## Ru (ruthenium metal) (space group P6$_3$/mmc), Al_Ru-O_i pair, 96-atom host supercell
RPBE on rescaled r2SCAN geometries results
remark: not checked against measurements
E$_{bind}$ for the most energetically favourable geometry found (positive if bound): 1.135 eV

## Mo (molybdenum) (space group Im-3m), pair of substitutional ruthenium atoms on the Mo sublattice, 108-atom host supercell
PBEsol on rescaled r2SCAN geometries results
remark: the same calculation in r2SCAN missed its lab check on indium's pairs in Cu and Ag
E$_{bind}$ for the most energetically favourable geometry found (positive if bound): 0.102 eV